First-principles data

We ran r2SCAN on InAuAs₂ (space group P2/m) and found that its worst-axis ρ_0λ is 27.9 ×10⁻¹⁶ Ω m².
When InSc₄ (space group I4/mmm) is calculated with r2SCAN, the worst-axis ρ_0λ is 103 ×10⁻¹⁶ Ω m².
When In₃Pd₄Ti (space group P4/mmm) is calculated with r2SCAN, the worst-axis ρ_0λ is 15.3 ×10⁻¹⁶ Ω m².
We ran r2SCAN on Pd₂RhLa₄ (space group Cm) and found that its worst-axis ρ_0λ is 27.2 ×10⁻¹⁶ Ω m².
We ran r2SCAN on Ga₉Ni₄Ti₁₁ (space group Cmmm) and found that its worst-axis ρ_0λ is 63.8 ×10⁻¹⁶ Ω m² and its current spin polarization is 7 %.
When Au₃NbZr₄ (space group P4/mmm) is calculated with r2SCAN, the worst-axis ρ_0λ is 23.7 ×10⁻¹⁶ Ω m².
When Ti₄BBi₂ (space group I4/m) is calculated with r2SCAN, the worst-axis ρ_0λ is 50.7 ×10⁻¹⁶ Ω m².
We ran r2SCAN on Zr2SiAsS2 (space group P-4m2) and found that its worst-axis ρ_0λ is 104 ×10⁻¹⁶ Ω m².
When Ag₄MgSc₃ (space group P4/mmm) is calculated with r2SCAN, the worst-axis ρ_0λ is 12.0 ×10⁻¹⁶ Ω m².
When MgZr3As4 (space group Cmmm) is calculated with r2SCAN, the worst-axis ρ_0λ is 18.8 ×10⁻¹⁶ Ω m².
When BaMg2Ni (space group Cmcm) is calculated with r2SCAN, the worst-axis ρ_0λ is 26.2 ×10⁻¹⁶ Ω m².
When HfFe6Ge6-type Sn₆V₆Lu is calculated with r2SCAN, the worst-axis ρ_0λ is 47.2 ×10⁻¹⁶ Ω m².
We ran r2SCAN on PdNbB (space group Cmcm) and found that its worst-axis ρ_0λ is 24.4 ×10⁻¹⁶ Ω m².
When Al₆Ga₂Hf (space group C2/m) is calculated with r2SCAN, the worst-axis ρ_0λ is 17.0 ×10⁻¹⁶ Ω m².
When WV₁₂Si₃ (space group Pmmm) is calculated with r2SCAN, the worst-axis ρ_0λ is 20.3 ×10⁻¹⁶ Ω m².
When Ir₄VMg₃ (space group P4/mmm) is calculated with r2SCAN, the worst-axis ρ_0λ is 47.0 ×10⁻¹⁶ Ω m².
When Al₄Fe₅Ti (space group P4/mmm) is calculated with r2SCAN, the worst-axis ρ_0λ is 75.4 ×10⁻¹⁶ Ω m².
When Ga₄Ir₃MnCa₂ (space group P4̄m2) is calculated with r2SCAN, the worst-axis ρ_0λ is 43.1 ×10⁻¹⁶ Ω m².
We ran r2SCAN on InPd₂Ti₂ (space group P4₂/mnm) and found that its worst-axis ρ_0λ is 30.2 ×10⁻¹⁶ Ω m².
We ran r2SCAN on Bi₂InPd₇As₂ (space group C2/m) and found that its worst-axis ρ_0λ is 37.2 ×10⁻¹⁶ Ω m².
We ran r2SCAN on In₃AgCa₂ (space group Pmm2) and found that its worst-axis ρ_0λ is 34.4 ×10⁻¹⁶ Ω m².
When PtBa₆N (space group P3̄1m) is calculated with r²SCAN+rVV10, the worst-axis ρ_0λ is 82.1 ×10⁻¹⁶ Ω m² and the current spin polarization is -23 %.
When Ni2Pt7 (space group P-31m) is calculated with r2SCAN, the worst-axis ρ_0λ is 16.1 ×10⁻¹⁶ Ω m².
When PbPdNa₂ (space group C2/m) is calculated with r2SCAN, the worst-axis ρ_0λ is 34.8 ×10⁻¹⁶ Ω m².
We ran r2SCAN on AgCu₂Mg (space group Pmmn) and found that its worst-axis ρ_0λ is 10.9 ×10⁻¹⁶ Ω m².
We ran r²SCAN+rVV10 on HfI3 (space group P63/mcm) and found that its worst-axis ρ_0λ is 132 ×10⁻¹⁶ Ω m².
We ran r2SCAN on IrTi₃Zr₂ (space group P6₃/mmc) and found that its worst-axis ρ_0λ is 19.3 ×10⁻¹⁶ Ω m².
We ran r2SCAN on AgCa₂Ge₃ (space group Fmmm) and found that its worst-axis ρ_0λ is 101 ×10⁻¹⁶ Ω m².
When In₂Hf (space group Pnma) is calculated with r2SCAN, the worst-axis ρ_0λ is 28.2 ×10⁻¹⁶ Ω m².
We ran r2SCAN on Sc4HfRh5 (space group P4/mmm) and found that its worst-axis ρ_0λ is 15.2 ×10⁻¹⁶ Ω m².
We ran r2SCAN on Cu₅Mg₇La (space group Imm2) and found that its worst-axis ρ_0λ is 18.9 ×10⁻¹⁶ Ω m².
When Y2ZrAg (space group P4/mmm) is calculated with r2SCAN, the worst-axis ρ_0λ is 19.3 ×10⁻¹⁶ Ω m².